[DFT (r2SCAN)] C5Hf8 in #166: optical reflectivity R at 450 nm = 37 %, optical reflectivity R at 550 nm = 44 %, optical reflectivity R at 633 nm = 42 %, optical reflectivity R at 650 nm = 42 %